Computed values

Formula, System, Functional, q_Bader(P) averaged over 3 atoms 2.1 Å from the defect center [e], q_Bader(In) averaged over 3 atoms 3.3 Å from the defect center [e], "P Bader charge (one atom, 3.4 Å from the defect center) [e]", q_Bader(P) averaged over 3 atoms 3.9 Å from the defect center [e], q_Bader(In) averaged over 4 atoms 4.2 Å from the defect center [e], q_Bader(In) averaged over 3 atoms 5.1 Å from the defect center [e]
InP, "B-H pair (B_In–H_i), net charge -1 e", DFT-r2SCAN, -0.73, 0.82, -0.73, -0.82, 0.82, 0.80